Computed values

PBEsol gives Ta2NaKS6 (P4/mmm, no. 123) (at 4 GPa) a lattice constant a of 4.731 Å, a lattice constant c of 9.458 Å, a density of 4.835 g/cm³, a mean distance to the nearest neighbour of 2.558 Å, a shortest distance from Ta to its first shell of neighbours of 2.357 Å and a longest distance from Ta to its first shell of neighbours of 2.372 Å.
PBE gives Zr2Pb4Sb2O13 (Imm2, no. 44) (at 9 GPa) (remark: doubtful) a hole mass (harmonic mean over directions) of 0.861 m_e.
PET-OMat-S (machine-learned potential) gives HgPdMgCa2 (Imm2, no. 44) a lowest optical phonon at the zone centre (negative if imaginary) of 56.93 cm⁻¹.
SevenNet-l3i5 (machine-learned potential) predicts that GaScLa2O6 (Fm-3m, no. 225) has a formation energy of -3.0 eV/atom.
r²SCAN predicts that Cr4ZnSiC2 (P-6m2) (+0.8% biaxial strain in the (0001) plane) has a calculated band gap of 0.0 eV.
MACE-MPA-0 (machine-learned potential) gives In3Ga3N4Sb2 (Cm) (+1.5% biaxial strain in the (100) plane) a volume of 19 Å³/atom.
rev-vdW-DF2 gives ScInAsCl (R3m, no. 160) (at 4 GPa) (remark: without LO-TO splitting) a highest zone-center phonon of 384 cm-1.
PBEsol predicts that RhPtGa2 (P4/mmm) has a density of states within about 0.2 eV of the Fermi level of 0.441 states/eV per atom, a mean Fermi velocity of 5.561 10⁵ m/s, a Drude plasma energy (mean over directions) of 5.872 eV, a Drude plasma energy (in the basal plane) of 6.572 eV, a Drude plasma energy (along c) of 4.133 eV and a resistivity times mean free path, ρλ (mean over directions) of 9.847 10⁻¹⁶ Ω m².
Experimentally, ZnO (P63mc) has a formation enthalpy of -348.28 kJ/mol, or -1.8048 eV/atom (zincite, 298 K). LDA predicts that ZnO has a formation energy of -1.7 eV/atom.
vdW-DF-cx predicts that SnZnCdO4 (Pmma, no. 51) (biaxially strained by +0.8% in the (001) plane) has an energy relative to the unstrained cell of 1.015 meV/atom and a mean in-plane stress, positive in tension of 1.543 GPa.
In the lab, Co0.5Ni0.5 (alloy, Fm-3m) shows a saturation moment per atom of 1.14 μB. vdW-DF-cx predicts that L10 CoNi (P4/mmm) has a magnetic moment of 1.1 μB/atom.
revPBE gives InCuPI (I212121, no. 24) ([010], [001] shear strain component = +1.5%) an energy relative to the unstrained cell of 0.182 meV/atom and a shear stress of 0.153 GPa.